Computed values

With PBEsol ΔSCF on r²SCAN+rVV10 geometries, we obtain for an F atom (in F3Si; bonded to Si; one of 2 alike) of reacted SiF4 (split into F3Si (on Hf and O) and F (on Hf)) on F-terminated monoclinic HfO2(001) (7.6 bridging F/nm²) (coverage = 0.95/nm2) (remark: its lab check passed, but had no case like this; one of several forms of this termination; the surface is metastable, as it has a lower form; other products may be lower) an E_B(F 1s) (adsorbate-free surface E_vac = 0, calibrated to one experimental line) of 693.18 eV.
With r²SCAN ΔSCF on r²SCAN+rVV10 geometries, we obtain for an F atom (bonded to H, and to W of the surface) of intact adsorbed HF on clean W(110) surface (coverage = 0.88/nm2) (remark: its lab check passed, but had no case like this; at best metastable, as a reacted form is lower) a F 1s BE (vs. E_F, one-point calibration to experiment) of 686.20 eV.
With HSE06 ΔSCF on r²SCAN+rVV10 geometries, we obtain for an F atom (in F4W; bonded to W; one of 4 alike) of reacted WF6 (split into F4W (on N) and 2 × F (on Si)) on clean (10-10) surface of β-Si3N4 (coverage = 0.76/nm2) (remark: its lab check passed, but had no case like this; other products may be lower; less sure, as electrons probably drifted into a level that the hole pulls down) an E_B(F 1s) (adsorbate-free surface E_vac = 0, calibrated to one experimental line) of 690.76 eV.